First-principles data

compound & symmetry & functional & result \\
\hline
CaBiO3 & R3 & MACE-MPA-0+D3(BJ) (machine-learned potential) & C44 47.33 GPa; ν (Hill average) 0.315 \\
tetragonal Al4NiIr2Ru & No. 99 & optB88-vdW & density of electronic states g(E) within roughly 0.4 eV on either side of the Fermi level 0.264 states/eV per atom \\
As4O2Se3S & Cm & DSH & theoretical energy band gap 1.6 eV \\
monoclinic Ni6RhZr2 & No. 12 & r²SCAN & E_form -0.4 eV/atom \\